Crystal  Symmetry  Theory  Calculated least direct gap with spin-orbit coupling [eV]
KAuThSe$_3$  Cmcm  r²SCAN+rVV10  1.86